Rb4Mg4Bi3As (space group I4mm) / optB88-vdW (remark: doubtful: it includes the strain energy of another functional's geometry) / formation energy -0.6 eV per atom
intermetallic Mg2Y3In (space group P-3m1, trigonal) / DFT (PBEsol) / formation energy -0.3 eV per atom
CaMgP2Te3Se3 (space group P1) / rev-vdW-DF2 / formation energy -0.6 eV per atom
ordered Ti4Al0.5Ga2.5 (space group C2/m, monoclinic) / r2SCAN meta-GGA / formation energy -0.5 eV per atom
Rh2B (space group Pnnm) / PET-MAD-S 1.6 (machine-learned potential) (remark: doubtful: it relaxed to a cell whose proportions differ from the given one's by over 8%) / formation energy -0.3 eV per atom
silver zinc fluoride (Ag2ZnF5) (space group Cmcm, orthorhombic) / SOGGA (remark: doubtful: it includes the strain energy of another functional's geometry) / formation energy -1.4 eV per atom
Sn2PtS3Se3 (space group P3m1) / BEEF-vdW / formation energy -0.4 eV per atom
hafnium zirconium titanium sulfide (HfZr2TiS8) (space group C222, orthorhombic) / DFT (PBEsol) / formation energy -1.4 eV per atom
high-pressure UO3 / r²SCAN+rVV10 / formation energy -3.2 eV per atom; vs experimental value: UO3 (phase not stated): formation enthalpy -3.27 eV/atom (298 K)
intermetallic La2Ni2Au (space group Cmmm, orthorhombic) / DFT (PBEsol) / formation energy -0.5 eV per atom
ZrSOI2 (space group P-1) / r²SCAN+D3(BJ) / formation energy -1.6 eV per atom
Ti6NO2 (space group P-31m) / MACE-MPA-0 (machine-learned potential) / formation energy -1.7 eV per atom
ScRu4Sn6 (space group I-42m) / r²SCAN+D3(BJ) / formation energy -0.3 eV per atom
cubic Laves phase ZrNi2 / mBEEF / formation energy -0.4 eV per atom
KPbBi (space group P63mc) / SevenNet-l3i5 (machine-learned potential) / formation energy -0.3 eV per atom
intermetallic Ti2W5 (space group R-3m, rhombohedral) / r²SCAN+SOC / formation energy 0.0 eV per atom
double perovskite Ba2CoWO6 / DFT (PBEsol) / formation energy -2.4 eV per atom
intermetallic TaPtZn2 (space group P4mm, tetragonal) / DFT (PBEsol) / formation energy -0.3 eV per atom
intermetallic Ni8Pd2Al5Ga (space group I4/mmm, tetragonal) / r2SCAN meta-GGA / formation energy -0.5 eV per atom
lanthanum aluminum oxide (La4Al2O) (space group I4/mmm, tetragonal) / TM / formation energy -1.0 eV per atom
barium titanium nickel arsenide (BaTiNiAs2) (space group I-4m2, tetragonal) / DFT (PBEsol) / formation energy -0.9 eV per atom
tantalum tin sulfide (TaSn3S8) (space group C2/m, monoclinic) / HSE06+D3(BJ) (remark: doubtful: it includes the strain energy of another functional's geometry) / formation energy -0.7 eV per atom
AgHg2BSe4 (space group I-4, tetragonal) / DFT-LDA / formation energy -0.1 eV per atom
ordered IrIn0.2Al0.8 (space group P4/mmm, tetragonal) / PET-MAD-S 1.6 (machine-learned potential) / formation energy -0.9 eV per atom